Simulation summary

LDA run on LaYCu2O4 in #10 finished: formation energy = -2.61 eV per atom